Computed values

- NbPdB in Cmcm, orthorhombic: r2SCAN+rVV10 volume 12 Å³/atom
- K8Li8Pb7SnF48 in P312, trigonal: PBE0 computed band gap 6.7 eV